DFT results

## β-Ga$_{2}$O$_{3}$ [C2/m], complex of a Li interstitial defect and a Li-on-Ga substitution, Ga site (6 × O, 1.94–2.08 Å), q = -1
DFT-r2SCAN results
remark: such values missed their lab check, which had only other elements
initial-state Ga 2p BE shift vs. pristine bulk (2-atom average, 3.0 Å from defect center, 3rd highest value of 3 site types there): -0.57 eV
initial-state Ga 2p core-level binding-energy shift relative to the perfect crystal, averaged over 2 atoms 3.0 Å from the defect center (2nd highest value among 3 site types at that distance): -0.46 eV
initial-state Ga 2p core-level binding-energy shift relative to the perfect crystal (single atom 3.0 Å from the defect center, highest value among 3 inequivalent sites at that distance): -0.09 eV
initial-state chemical shift of the gallium 2p binding energy for one atom 3.1 Å from the centre of the defect, referenced to the perfect lattice: -0.49 eV
Ga 2p ΔBE (initial state, defective minus perfect crystal, 2-atom average at 3.7 Å from the defect center): -0.62 eV